compound & symmetry & case & functional & remark & result \\
\hline
NbWAl10 & P312 & +2% biaxial strain in the (0001) plane & DFT (PBE) & doubtful & density of states within about 0.4 eV of the Fermi level 0.314 states/eV per atom \\
V3ZnO6 & Cmmm & - & PBE+U & - & formation energy -2.1 eV per atom \\
GeSi2C3 & P6_3mc & - & DFT (PBEsol) & - & elastic constant C33 521.1 GPa; elastic constant C44 147.2 GPa; Poisson's ratio (Hill average) 0.175; Vickers hardness (empirical estimate) 26.28 GPa; longitudinal speed of sound in a polycrystal 10.25 km/s; transverse speed of sound in a polycrystal 6.434 km/s \\
Ge4S2SeTe & Pm & +2% biaxial strain in the (001) plane, other dimensions held & HSE06@PBE & - & computed smallest direct gap 1.298 eV \\